Simulation summary

According to PBE-D3, the ZIF built from Be nodes and linkers having H in position 2 and Cl in positions 4 and 5 has an elastic modulus under isotropic strain of 18.6 GPa, a DC dielectric constant of 2.53 and a D<sub>i</sub> of 7.29 Å.